Task: estimate the HISS result for Li on Al's site in wurtzite AlN in P63mc (net spin 2 μB at charge 0 and 1 μB at charge -1) (remark: such values missed their lab check).
Answer: reorganization energy in charge state 0, from the optimized geometry of charge state -1 0.93 eV, Huang–Rhys factor S for relaxation in charge state 0 from the geometry of charge state -1 14, effective phonon frequency ħΩ for charge state 0 in the 0/-1 configuration coordinate diagram 59 meV, reorganization energy in charge state -1, from the optimized geometry of charge state 0 0.99 eV, Huang–Rhys factor S for relaxation in charge state -1 from the geometry of charge state 0 14 and effective phonon frequency ħΩ for charge state -1 in the 0/-1 configuration coordinate diagram 66 meV

Task: estimate the DD-r2SCAN result for the Y_Hf–H_i pair in m-hafnium(IV) oxide (M_tot = 1 μ_B at q = +1, M_tot = 0 μ_B at q = 0) (remark: from an extrapolated curve; such values missed their lab check).
Answer: reorganization energy in charge state +1, from the optimized geometry of charge state 0 1.24 eV and Huang–Rhys factor S for relaxation in charge state +1 from the geometry of charge state 0 41

Task: estimate the DFT-HSE06 result for the O_C–H_i pair in 4H-carborundum (quasi-cubic (k) C site, total magnetic moment 0 μB for q = +1 and 1 μB for q = 0, metastable configuration for q = +1) (remark: from an extrapolated curve; such values missed their lab check).
Answer: reorganization energy in charge state 0, from the optimized geometry of charge state +1 0.45 eV and Huang–Rhys factor S for relaxation in charge state 0 from the geometry of charge state +1 9.7